Ti2O(PO4)2 [P-1, No. 2] by r2SCAN meta-GGA → r²SCAN energy gap without spin-orbit interaction 3.51 eV
Na3LaAc2S6 [C2/m, No. 12] by r2SCAN+rVV10 → VB1–VB2 splitting 0.00 eV
VI2Br [Amm2, No. 38] by r2SCAN+U+rVV10 → valence-band separation Ev1 − Ev2 within the VBM spin channel 0.00 eV
ordered Mg2Ga0.5Al0.5 [Amm2, No. 38] by r2SCAN meta-GGA → 4s-projected electron count per Ga site in the occupied bands 1.6, occupied Ga 4s band center relative to the Fermi level -6.06 eV, 4p-projected electron count per Ga site in the occupied bands 3.2, occupied Ga 4p band center relative to the Fermi level -2.84 eV, 3p-projected electron count per Al site in the occupied bands 3.1, occupied Al 3p band center relative to the Fermi level -2.88 eV